First-principles data

We ran DFT-PBEsol on Nb$_{4}$V$_{2}$C$_{3}$ (space group #157) and found that its bulk modulus is 227 GPa.
We ran PET-OMat-S+D3(BJ) (machine-learned potential) on BiIn$_{3}$S$_{6}$ (space group #11) and found that its bulk modulus is 40 GPa.
We ran PET-OMat-S (machine-learned potential) on V$_{3}$Se (space group #223) and found that its bulk modulus is 161 GPa.
We ran MACE-MPA-0+D3(BJ) (machine-learned potential) on ordered Ba$_{0.5}$Sr$_{0.5}$O (space group #123) and found that its bulk modulus is 79 GPa.
We ran MACE-MPA-0 (machine-learned potential) on Ti$_{4}$CrAlC$_{2}$ (space group #187) and found that its bulk modulus is 141 GPa.
When Cs$_{3}$Al$_{2}$GaBi$_{3}$H$_{3}$ (space group #146) is calculated with DFT (r2SCAN), the bulk modulus is 24 GPa.
When CaCr$_{2}$B$_{6}$ (space group #71) is calculated with DFT-PBEsol, the bulk modulus is 223 GPa.
We ran DFT (r2SCAN) on V2Fe3Al (space group P4/mmm) and found that its bulk modulus is 197 GPa.
We ran DFT (r2SCAN) on Sc$_{6}$Ir$_{5}$ (space group #71) and found that its bulk modulus is 149 GPa.
We ran DFT-PBEsol on Mg3Ir2CuIn3 (space group P-62m) and found that its bulk modulus is 104 GPa.
We ran DFT-PBEsol on ordered Ba$_{0.5}$Ca$_{0.5}$P (space group #187) and found that its bulk modulus is 48 GPa.
When ordered TiIn$_{0.8}$Al$_{0.2}$ (space group #123) is calculated with DFT-PBEsol, the bulk modulus is 112 GPa.
We ran SevenNet-l3i5 (machine-learned potential) on Co$_{2}$HfSiGe (space group #63) and found that its bulk modulus is 179 GPa.
We ran rVV10 on Hf$_{4}$NbS$_{10}$ (space group #12) and found that its bulk modulus is 41 GPa.
When Ta$_{3}$In (space group #123) is calculated with SG4, the bulk modulus is 171 GPa.
When Al7P4SbAs2 (space group P1) is calculated with DFT-PBEsol, the bulk modulus is 77 GPa.
We ran hybrid DFT (HSE06) on Pd$_{5}$Ag$_{2}$Au (space group #65) and found that its bulk modulus is 144 GPa.
We ran PET-OMat-S (machine-learned potential) on ordered Mg$_{0.5}$Zn$_{0.5}$Pt$_{3}$ (space group #225) and found that its bulk modulus is 188 GPa.
When PbCdSnS$_{3}$ (space group #156) is calculated with DFT-PBEsol, the bulk modulus is 68 GPa.
We ran hybrid DFT (HSE06) on W$_{4}$Mo$_{3}$C$_{7}$ (space group #187) and found that its bulk modulus is 410 GPa.
When Ti$_{3}$Si$_{4}$C$_{7}$ (space group #160) is calculated with DFT-PBEsol, the bulk modulus is 195 GPa.
We ran DFT-PBEsol on CaAlSiN3 (space group P21) and found that its bulk modulus is 175 GPa.
We ran DFT-PBEsol on YScMn$_{2}$CSi$_{2}$ (space group #8) and found that its bulk modulus is 146 GPa.
We ran DFT-PBEsol on Sr$_{2}$Ag$_{2}$In (space group #15) and found that its bulk modulus is 41 GPa.